First-principles data

r²SCAN gives CsIr2B2 in I4/mmm, #139 a K0 of 73 GPa.